First-principles data

Compound & Case & Theory & Result \\
\hline
ordered GeS$_{0.5}$Se$_{0.5}$ & free-standing 2D crystal & PBEsol & lattice constant a 3.845 Å; length of lattice vector b 4.062 Å; ⟨d$_{NN}$⟩ 2.440 Å; vertical distance between the top and bottom atoms 2.488 Å; shortest Ge nearest-neighbour distance 2.365 Å; longest Ge bond length in the first coordination shell 2.970 Å \\
zinc blende HfC & - & PBE & energy difference ΔE with respect to the P63mc phase 89.87 meV/atom \\